First-principles data

Calculations on Fe3CoAs4 (Pm) with r²SCAN yield a maximum integrated spin magnetization within an atomic sphere of 2.24 μB.
With r2SCAN+U, we obtain for Ce2SiO4Se (#57) an effective density of states at the valence band edge at room temperature of 4e+20 per cm³, a VB1–VB2 splitting in the spin channel of the VBM of 0.00 eV and a ΔE to VB top of opposite spin of 0.34 eV.
Calculations on U3RbO9 (#65) with r2SCAN+U yield a minimum uranium–oxygen bond distance d_min of 2.03 Å and a minimum rubidium–oxygen bond distance d_min of 3.54 Å.
Calculations on hexagonal trinickel nitride with r²SCAN yield a mean atoms-in-molecules (AIM) basin volume for Ni of 10.3 Å³ and a mean atoms-in-molecules (AIM) basin volume for N of 7.6 Å³.
With r2SCAN+U, we obtain for Tl2PbV3F12 (C2/m) a spin contribution to the total magnetic moment with SOC of 2.99 μB per formula unit.
With r2SCAN+rVV10 shifted to the HSE06 gap, we obtain for C6H13Cl2NO2PtS (P-1) a refractive index at 589 nm at 27° to the c axis of 1.72, a refractive index at 589 nm for light polarized at 43° to b of 1.82 and a refractive index at 589 nm in a direction 42° from the a axis of 1.84.
Calculations on Ta2Sr3Li6O11 (#51) with r2SCAN shifted to the HSE06 gap yield an energy at which direct absorption first reaches 1 per micrometre of 6.20 eV, a theoretical offset of the absorption onset above the band gap of 0.40 eV, an energy at which direct absorption first reaches 10 per micrometre of 6.48 eV, an α_dir(589 nm) of 0.00 per μm and an ideal solar cell efficiency for a 0.5 μm thick absorber with direct absorption only of 0.0 %.
Calculations on Rb2SrGeBr6 (P21/c) with r2SCAN+rVV10 yield an absolute value of the nuclear quadrupole coupling constant of strontium of 5.65 MHz, a frequency of the uppermost Sr NQR line of 0.929 MHz, an electric field gradient V_zz at Ge of 0.66 ×10²¹ V/m², an electric field gradient asymmetry η at the germanium nucleus of 0.17, an absolute value of the nuclear quadrupole coupling constant of germanium of 3.11 MHz and a frequency of the uppermost Ge NQR line of 0.517 MHz.